- monoclinic RuAlLa<sub>2</sub>O<sub>6</sub> in P2<sub>1</sub>/c, monoclinic: r2SCAN meta-GGA bulk modulus B<sub>0</sub> 189 GPa
- Y2OsRh in Fm-3m: r2SCAN meta-GGA bulk modulus B<sub>0</sub> 128 GPa
- RbZn3GaS5 in C2: r2SCAN meta-GGA bulk modulus B<sub>0</sub> 48 GPa
- tetragonal Sn<sub>7</sub>Li<sub>3</sub>Te<sub>10</sub> in P4/mmm, tetragonal: r2SCAN meta-GGA bulk modulus B<sub>0</sub> 40 GPa
- rhombohedral Ta<sub>7</sub>Se<sub>4</sub>S<sub>9</sub> in R3, rhombohedral: r2SCAN+rVV10 bulk modulus B<sub>0</sub> 77 GPa
- monoclinic Ta<sub>2</sub>Ti<sub>24</sub>O<sub>53</sub> in C2, monoclinic: r2SCAN+U bulk modulus B<sub>0</sub> 192 GPa
- monoclinic Sn<sub>2</sub>Ga<sub>2</sub>Zn<sub>3</sub>SiN<sub>8</sub> in Pc, monoclinic: r2SCAN meta-GGA bulk modulus B<sub>0</sub> 175 GPa
- monoclinic Al<sub>2</sub>BeMgLiPTe<sub>4</sub> in P2<sub>1</sub>, monoclinic: r2SCAN meta-GGA bulk modulus B<sub>0</sub> 46 GPa